Simulation summary

BaPdSn (P6<sub>3</sub>/mmc)
functional: DFT-LDA
density of states within about 0.2 eV of the Fermi level: 1.010 states/eV per atom

wurtz-stannite Cu<sub>2</sub>CdSiSe<sub>4</sub>, +1% uniaxial strain along [100]
functional: DFT (r2SCAN)
remark: without LO-TO splitting
highest zone-center phonon frequency: 410 cm-1

La<sub>2</sub>RuRhGe<sub>2</sub> (P-4m2)
functional: DFT (PBEsol)
remark: without LO-TO splitting
highest zone-center phonon frequency: 242 cm-1

InGaAlAs<sub>3</sub> (C222<sub>1</sub>)
functional: DFT (PBEsol)
lowest optical phonon at the zone centre (negative if imaginary): 54.44 cm⁻¹

BeZn<sub>5</sub>O<sub>6</sub> (P31m)
functional: DFT (PBEsol)
hole mass (harmonic mean over directions): 0.685 m_e
shear modulus (Hill average): 50.71 GPa
Young's modulus (Hill average): 137.1 GPa
highest zone-centre vibration of the computed cell: 698.9 cm⁻¹
energy of mixing from BeO and ZnO in the P63mc structure: 24.59 meV/atom
Poisson's ratio (Hill average): 0.351

FeCu<sub>2</sub>Sn<sub>4</sub> (I4/mmm)
functional: DFT (r2SCAN)
formation energy: 0.4 eV/atom

CuPN<sub>2</sub> (I-42d), -1.2% uniaxial strain along [001]
functional: DFT (r2SCAN)
mean transverse strain: 0.471 %

Zr<sub>4</sub>Si<sub>2</sub>CN (P-3m1)
functional: HISS
remark: without LO-TO splitting
highest zone-center phonon frequency: 592 cm-1

kesterite CdAg<sub>2</sub>SnS<sub>4</sub>
functional: WC
mean electron effective mass: 0.09 m_e

TiAl3-type TaNi<sub>3</sub>
functional: DFT (PBEsol)
density of states within about 0.2 eV of the Fermi level: 0.374 states/eV per atom
mean Fermi velocity: 4.386 10⁵ m/s
Drude plasma energy (mean over directions): 4.301 eV
Drude plasma energy (in the basal plane): 4.506 eV
Drude plasma energy (along c): 3.859 eV
resistivity times mean free path, ρλ (mean over directions): 13.14 10⁻¹⁶ Ω m²

LiNbRhTl (F-43m)
functional: MS-B86bl
volume: 16 Å³/atom

Li2GeSe3 (Imm2)
functional: DFT (PBEsol)
formation energy: -0.7 eV/atom